DFT results

When plasma-free ALD of Rh metal on Rh(211) with the Rh(I) precursor CpRh(CO)2 and NH3 (doses: 10 Pa for 2 s then 100 Pa for 10 s, with 5 s purges) is calculated with a mean-field microkinetic model on optB88-vdW//rev-vdW-DF2 (worse than guessing on published processes) (remark: this model missed its lab check; every site acts as a step edge in the model; the precursor already loosens a ligand as it lands; the model has no sink for the precursor's carbon, so any that stays limits growth; no growth of Rh, with solid C favoured; that may be false, as this functional puts deposition too far uphill), the net Rh GPC at 100 °C is 0.0058 atoms/nm² and the net Rh GPC at 300 °C is 0.00 atoms/nm².